Simulation summary

When the band of the torsion of OH bonded to Si (one mode per cell) at the reacting site after the step O-H* + SiPh(OMe)3 → O-SiPh(OMe)2* + MeOH on Q³ α-cristobalite SiO2(101) surface (4.9 SiOH nm⁻²) (1.6 nm² supercell) is calculated with rev-vdW-DF2 (remark: such values missed their lab check in r2SCAN+rVV10; the product may have lower forms), the harmonic vibrational wavenumber ν̃ is 824 cm⁻¹.